We ran DFT-r2SCAN on hexagonal intermetallic La3CoGa3Sn2 in #189 and found that its magnitude of the Co spin magnetic moment with spin-orbit coupling is 1.03 μ_B and its net spin moment μ_S from a spin-orbit calculation is 0.65 μB per formula unit.
When rhombohedral cesium thallium vanadium bromide Cs3Tl3VBr8 in #166 is calculated with r2SCAN+U+rVV10, the magnitude of the V spin magnetic moment with spin-orbit coupling is 2.63 μ_B.
We ran r2SCAN+rVV10 on AmSe2Cl2 in C2/m and found that its magnitude of the Am spin magnetic moment with spin-orbit coupling is 5.63 μ_B.
When tetragonal uranium vanadium oxide UV2O6 in #136 is calculated with r2SCAN+U, the magnitude of the U spin magnetic moment with spin-orbit coupling is 0.29 μ_B, the magnitude of the V spin magnetic moment with spin-orbit coupling is 1.47 μ_B and the net spin moment μ_S from a spin-orbit calculation is 3.97 μB per formula unit.
We ran r2SCAN+U on orthorhombic actinium manganese iron oxide Ac2MnFeO6 in #65 and found that its magnitude of the Mn spin magnetic moment with spin-orbit coupling is 3.27 μ_B and its magnitude of the Fe spin magnetic moment with spin-orbit coupling is 3.88 μ_B.
When Cs2UBr2F4 in Immm is calculated with r2SCAN+U, the magnitude of the U spin magnetic moment with spin-orbit coupling is 1.51 μ_B and the net spin moment μ_S from a spin-orbit calculation is 1.88 μB per formula unit.
We ran DFT-r2SCAN on BaCuTeO6 in P312 and found that its magnitude of the Cu spin magnetic moment with spin-orbit coupling is 0.45 μ_B.